Simulation summary

crystal & symmetry & theory & long-wavelength birefringence in the independent-particle approximation & static refractive index in the independent-particle approximation \\
\hline
ordered CaHg$_{0.5}$Zn$_{0.5}$S$_{2}$ & I-42m & r²SCAN+rVV10 with independent particles and HSE06's gap, at long wavelengths & 0.065 & 2.21 \\